Computed values

## gas-phase dissociative electron attachment e⁻ + Pt(MeCp)HMe2 → Pt(MeCp)HMe + CH3⁻
ωB97M-V//ωB97X-D3(BJ) results
remark: not checked against measurements
0 K thermochemical threshold energy: 2.27 eV

## bare ZnO(10-10) in the wurtzite structure, ordered monolayer of the carboxylic acid C7H6O2 (R-COOH → RCOO* + H*, R = phenyl, H* on a surface anion), areal density 3.98 nm⁻², 2-molecule supercell
BEEF-vdW on rev-vdW-DF2 geometries results
remark: this kind of calculation missed its lab check; such changes were mostly too negative
coating-induced work function change Δφ from the vacuum level shift under flat-band conditions: -0.66 eV

## amorphous 2:1:2 indium-gallium-zinc oxide, O atom (neighbours Ga at 1.86 Å (which has 4 O), In at 2.09 Å (4 O), In at 2.10 Å (6 O)), no defects, quench #7, broadening = 1 eV, energy calibrated to expt. ZnO peak
r²SCAN with a full core hole results
remark: not checked against measurements; a learned potential made the glass
O K-edge absorption cross section at the 1st of 4 peaks: 1.10 Mb
oxygen K-edge photoabsorption cross section at peak 2 of 4: 0.86 Mb
absolute height of the 3rd of 4 oxygen K-edge absorption peaks: 0.71 Mb
oxygen K-edge X-ray absorption cross section at peak 4 of 4: 0.57 Mb

## (110) face of In0.5Ga0.5As with no preadsorbed species, etch step *Ga + *AsH2 + HCl(g) → *Ga-Cl + AsH3(g) (HCl turning AsH2 into AsH3, with its Cl going to Ga; once the site has reacted with 2 HCl), 1.46 nm² slab model
HSE06-D3(BJ)//r²SCAN+rVV10 results
remark: its k-points omit Γ, so the gap may be too wide; the alloy is an ordered stand-in
E_LUMO − E_vac of the slab (after the step, any gaseous product desorbed): -4.15 eV

## quartz-type GeO2, O-site F adjacent to Ge-site Al, ground-state structure at each charge state q
HSEsol results
remark: not checked against measurements
lowest principal value of the force dipole tensor at defect charge q = 0 (positive when it dilates the crystal): -0.7 eV
intermediate eigenvalue of the elastic dipole tensor in charge state 0 (positive for lattice expansion): 0.6 eV
largest eigenvalue of the defect force-dipole tensor at charge 0 (positive when the defect expands the lattice): 3.1 eV

## amorphous 3:2:1 indium-gallium-zinc oxide, O atom (bonded to 3 In and 2 Zn; 3.63 Å from the defect) at interstitial H (charge +1; as a hydroxyl; nearest metals Ga at 2.3 Å, Zn at 2.5 Å, Ga at 2.7 Å, In at 2.7 Å and Ga at 3.0 Å)
r²SCAN results
remark: such values missed their lab check; a learned potential made the glass
NQCC C_Q for ¹⁷O: 1.24 MHz
asymmetry parameter of the nuclear quadrupole interaction: 0.56

## Sb at the Σ13 (510)[001] STGB in bcc Mo, solute coverage of one atom per 0.76 nm²
r²SCAN results
remark: not checked against measurements
E(solute at its most stable site on either fracture surface) − E(solute on a substitutional site in bulk Mo): -3.52 eV

## the second intermediate in the aqueous cleavage of the Si-N bond of Si(NH2)2(OH)-NHSiH3 (a cluster model of silicon nitride) by HF2⁻, 4 further explicit waters, etchant at 1 mol/L, associative path; at this point: adduct
B3LYP-D4/C-PCM results
Si-N bond distance (bond to the leaving group): 1.969 Å
Si-F bond length (entering group): 1.707 Å
angle between the newly formed bond and the leaving-group bond: 177 °

## atomic oxygen adsorbed on rhodium (111) with PF3 preadsorbed at 3.0 per nm², lateral cell area: 1.01 nm²
r²SCAN+rVV10//rev-vdW-DF2 results
remark: the same calculation in rev-vdW-DF2 missed its lab check on clean surfaces; the slab's lower magnetic state isn't used
energy of formation from H2O(g) and H2(g): 0.22 eV
change in adsorbate binding energy from the clean surface (positive = weakened, negative = strengthened): 0.06 eV

## (001)-oriented polar orthorhombic Hf0.5Zr0.5O2 (space group Pca2_1) between short-circuited oxygen-terminated IrO2(100) electrodes, 8 cation planes thick, ordered alloy, rutile IrO2 strained to fit the film, abrupt single-domain model, polarization counted from cubic fluorite, with 1 O added for each outermost cation at its top interface, polarized away from the top interface
RPBE on r²SCAN+rVV10 geometries results
remark: the same calculation in HSE06 missed its lab check; the film became distorted at an interface
Φn (P pointing away from the interface): 3.46 eV
n-type SBH (polarization into the interface): 1.56 eV
depth of the valence-band maximum below the electrode Fermi level (P away from the interface): 0.71 eV
hole barrier height for polarization directed toward the interface: 2.60 eV

## monoclinic HfO2 in P21/c, no. 14, Hf-site W adjacent to Hf-site Al, charge 0, spin 1/2, about C1 symmetry, nucleus: O with 1 W at 1.93 Å and 2 Hf at 2.16 Å, 1.93 Å from the atom with the most spin
DD-PBE0 on HSE06 geometries results
Fermi contact hyperfine coupling a_iso of ¹⁷O: 3.12 MHz
¹⁷O dipolar hyperfine coupling T (A∥ = a_iso + 2T): -5.73 MHz
atomic spin population (Voronoi partitioning): 0.033 electrons

## Ca/Hf co-substituted wurtzite AlN with cation-site fractions of 8.33% Ca and 8.33% Hf, film orientation (0001), biaxial strain -2%, one Al40Ca4Hf4N48 SQS, switching path: uniform, via layered hexagonal
PBEsol results
remark: not checked against measurements
polarization switching barrier: 470.3 meV per formula unit
energy of the polarization-reversed state with respect to the starting state, for a fixed dopant arrangement: 16.9 meV per formula unit
spontaneous polarisation along c, taken as half the switched charge: 132.6 μC/cm²

## amorphous In-Ga-Zn oxide (In:Ga:Zn = 1:1:4), O atom (neighbours Zn at 1.90 Å (which has 5 O), Zn at 1.90 Å (4 O), Zn at 1.94 Å (4 O)), defect-free, quenched sample 5, 1 eV broadening, energy scale calibrated to ZnO's measured peak
r²SCAN with half a core hole results
remark: such values missed their lab check; a learned potential made the glass
photon energy at which the O K-edge absorption cross section first reaches 0.25 Mb: 531.63 eV
E_centroid (O K-edge XAS, 528–548 eV): 538.84 eV
O K-edge XANES peak energy (peak 1 of 2): 535.3 eV
O K-edge XAS peak position (peak 2 of 2): 544.0 eV

## one Ir adatom at the triangular-microfaceted B step of the Hf(0001) surface
transition-state theory on PBEsol results
remark: the same calculation in r2SCAN+rVV10 missed its lab check on barriers; the adatom is metastable, as it's lower once it enters or rearranges the surface
Γ_hop per path for step descent at 25 °C: 2.5e-23 s⁻¹
Γ_hop per path for step descent at 100 °C: 2.7e-16 s⁻¹
Γ_hop per path for step descent at 250 °C: 2.8e-08 s⁻¹
Γ_hop per path for step descent at 400 °C: 0.00077 s⁻¹

## Fd-3m Ge_(1−x)Be_x with x = 1.56% (6.8×10²⁰ substitutional Be atoms per cm³), periodically repeated neutral dopants, lattice constants fixed at the undoped r2SCAN values, no SOC, L-point conduction band edge
HSE06 on r²SCAN geometries results
remark: not checked against measurements
hole–dopant scattering potential (rms matrix element × cell volume) for states 0.55 Å⁻¹ apart and 0.38 eV from the band edge: 67 eV Å³

## breaking of the silicon–germanium bond of SiH2(OH)-GeH3, a cluster mimicking SiGe, by the F⁻ anion with the NH4⁺ cation in water, 3 additional explicit water molecules, 1 M preassociated etchant, associative pathway
LC-ωPBE-D3(BJ)/SMD//B3LYP-D4 results
remark: this method missed its lab check; ωB97M-V's barriers for Ge and SiGe are far above those from measured etch rates
activation free energy at 25 °C (largest rise from the reactants or any earlier minimum): 60.7 kJ/mol
log10(k_Eyring/s⁻¹) per bond at 25 °C with 1 mol/L pre-associated etchant: 2.2

## β-Si3N4(0001) with NH2 and NH coverages of 6.0 and 6.0 nm⁻², band of the rock of NH2 bonded to Si (mixed with the twist of NH2 bonded to Hf and Si; the higher in wavenumber of 2 such; one mode per cell) at the reacting site after the step N-H* + N-Hf(NH2)3* → (N)2Hf(NH2)2* + NH3 (earlier: HfCl4 binds at N-H and loses Cl as HCl, then NH3 replaces the grafted group's Cl with NH2, releasing HCl (three times)), A_cell = 1.5 nm²
r²SCAN+rVV10 results
remark: not checked against measurements; the product may have lower forms
absolute IR intensity A per cell (E-field perpendicular to the surface): 0.5 km/mol

## alpha-quartz SiO2, O-site vacancy adjacent to O-site S, charge +1, spin 1/2, about C1 symmetry, nucleus: Si with 4 O at 1.58 to 1.81 Å, part of the defect, 4.5 Å from the atom with the most spin
HSE06 results
remark: this charge is never the stable one
atomic spin population (Voronoi partitioning): 0.001 electrons

## Ru at the Σ7(321)[-111] symmetric tilt GB in fcc Ir, on Ir sites, solute coverage 1.21 atoms/nm²
LAK + Landauer transport results
remark: the same calculation in r2SCAN missed its lab check on pure metals' clean boundaries; the solute hardly binds there; the solute's site lies off the boundary plane; may not be converged
change in specific resistance relative to the clean grain boundary: 0.027 fΩ m²
areal resistance: 0.843 fΩ m²
mean electron reflection probability: 62.4 %
area-normalised Landauer conductance, G/A: 0.7407 ×10¹⁵ S/m²

## borosilicate glass with an atomic ratio B:Si = 4:15 (modeled as Si30B8O72), reaction Si-O + NH3 → Si-NH2 + H-O of one molecule with one Si-O bond, single site chosen for low TS energy, bond length: 1.62 Å, attacked Si coordination: 4 O, leaving O coordination: 1 B + 1 Si, bond angle at that O: 126°
r²SCAN+rVV10 results
remark: the glass is a bond-switching model
calculated zone-centre energy gap of the cell prior to the molecule's arrival: 6.21 eV
calculated Γ-point electronic gap of the cell in the initial state (molecule in place, not yet reacted): 4.46 eV
calculated zone-centre energy gap of the cell at the product geometry: 5.50 eV

## an N dangling bond (backed by two Al and one Ga) with S in place of the N near the interface of SiO2 on the polar faces of Al0.25Ga0.75N, 1.0 Å into the Al0.25Ga0.75N from interface 2, the N face, (000-1), of Al0.25Ga0.75N against SiO2
HSE06 results
remark: one site in one model; this method missed its lab check
isotropic hyperfine coupling constant A_iso of the 33S nucleus with the most spin density, charge state +1: 128.8 MHz

## InAlP2 in P-4m2, H on P's site
r²SCAN with HSE06 band edges results
remark: a charge may not be stable
(-/2-) thermodynamic transition level above the valence band edge: 2.04 eV
(-/2-) thermodynamic transition level below the conduction band edge: 0.23 eV

## hexagonal La2O3 in P-3m1, Sn on La's site, net spin 0 μB at charge +1 and 1 μB at charge 0, in a metastable form at charge 0
DD-r²SCAN + one-dimensional multiphonon theory with HSE06 coupling results
remark: one charge is never the lowest (negative U); the carrier changes its orbital on the way; one vibration describes it poorly; from an extrapolated curve; other routes probably dominate; such values missed their lab check badly, and real capture can be far faster
direct nonradiative multiphonon electron capture cross section at T = 300 K, initial charge state +1: 1.7e-15 cm²

## gaseous RuO2F2, name: difluorodioxoruthenium
G0W0@ωB97X-D3(BJ)//ωB97X-D3(BJ) results
remark: not checked against measurements
vertical ionization energy from occupied level 1 (counted from the HOMO, degenerate levels as one): 11.3 eV
vertical ionization energy from occupied level 2 (counted from the HOMO, degenerate levels as one): 13.8 eV
vertical ionization energy from occupied level 3 (counted from the HOMO, degenerate levels as one): 14.1 eV
vertical ionization energy from occupied level 4 (counted from the HOMO, degenerate levels as one): 14.5 eV
vertical ionization energy from occupied level 5 (counted from the HOMO, degenerate levels as one): 14.7 eV
vertical ionization energy from occupied level 6 (counted from the HOMO, degenerate levels as one): 14.9 eV

## bixbyite In2O3, In-site Ag, charge +1, spin 1/2, on the In site with 6 O at a mean 2.18 Å, about Ci symmetry, nucleus: Ag with 6 O at 2.04 to 2.24 Å, part of the defect and with the most spin
HSE06 results
atomic spin population (Voronoi partitioning): 0.293 electrons
s contribution to the site's PAW-sphere spin magnetisation: -0.004 electrons
p-orbital spin population in the atom's PAW sphere: -0.006 electrons
atomic d spin population ρd (PAW sphere): 0.314 electrons

## Ge(111), with one H on each top Ge atom, etch step (*Ge)2GeI2 + I2(g) → (*Ge)GeI3 + *GeI (I2 breaking the Ge-Ge back bond; once the site has reacted with 1 HI), 1.25 nm² cell
RPBE//r²SCAN+rVV10 results
remark: r2SCAN+rVV10 missed its lab check on barriers; a ligand bridges two atoms, which the equation doesn't show; a lower path may exist; other bonds change too
activation energy of the reverse reaction: 0.80 eV

## tetragonal GaAlSb2 in P-4m2, no. 115, Si interstitial, atomically ordered alloy
r²SCAN+rVV10 with HSE06 band edges results
remark: a lower state may be missing
ZPL energy for hole capture by the 0 charge state: 0.55 eV
Franck-Condon shift dFC for capture of a hole by a center of charge 0: 0.29 eV
mean energy of the phonons coupled to hole capture by a centre of charge 0: 19 meV
ΔEb (classical, nonradiative hole capture, q = 0): 0.06 eV

## α-AlF3(01-12) with one extra AlF3 formula unit, ligand transfer F* + Si(CH3)3(NMe2) → NMe2* + SiF(CH3)3, which hands NMe2 to the added Al atom (originally bonded to 5 F), A = 1.92 nm² per surface cell
ωB97M-V//r²SCAN+rVV10 results
remark: not checked against measurements; the product has a lower form
overall reaction energy, separated reactants to separated products: 0.91 eV
reaction energy of the product desorption step: 1.70 eV

## amorphous 2:3:1 indium-gallium-zinc oxide, O atom (bonded to 2 In and 1 Ga; 3.81 Å from the defect) at an O vacancy holding two H (charge +2; as one H on metal and a hydroxyl; the missing O was bonded to 1 In and 2 Ga; nearest metals Ga at 1.8 Å, In at 2.2 Å, Ga at 2.5 Å, Ga at 3.4 Å and Ga at 3.8 Å)
LAK on r²SCAN geometries results
remark: such values missed their lab check; a learned potential made the glass
NQCC C_Q for ¹⁷O: 2.95 MHz

## gas-phase abstraction Rh(EtCp)(cod) + CH3 → Rh(cyclo[C(CHCH3)CHCHCHCH])(cod) + CH4, cod: 1,5-cyclooctadiene
ωB97M-V//ωB97X-D3(BJ) results
remark: this method missed its lab check on activation energies
enthalpic barrier at 298 K from infinitely separated reactants along the doublet reaction path: 38.8 kJ/mol

## Hf–CH3O bond cleavage in adsorbed Hf(CH3O), giving Hf* + CH3O*, on Hf/N-terminated HfN(100)
harmonic transition-state theory on r²SCAN+rVV10//rev-vdW-DF2 results
remark: the same calculation in rev-vdW-DF2 missed its lab check on barriers
log10 kf(200 °C) in s⁻¹: -2.1
log10 kf(300 °C) in s⁻¹: 0.5
log10 kf(400 °C) in s⁻¹: 2.2
log10(k_rev/s⁻¹) at 300 °C, per site at unit coverages: 6.1

## indium zinc oxide (amorphous, 1 In per 3 Zn), O atom (bonded to 1 In and 3 Zn; 2.82 Å from the defect) at an O vacancy (charge 0; the missing O was bonded to 2 In and 2 Zn; nearest metals In at 1.5 Å, In at 2.0 Å, Zn at 2.5 Å, Zn at 2.9 Å and Zn at 3.0 Å)
r²SCAN results
remark: not checked against measurements; a learned potential made the glass; includes a lasting rearrangement of the glass; with the core hole its sign may differ
O 1s binding energy shift in the initial-state approximation, relative to the O mean in the pristine film: 0.04 eV
initial-state ΔBE(O 1s) vs. the same atom without the defect: 0.26 eV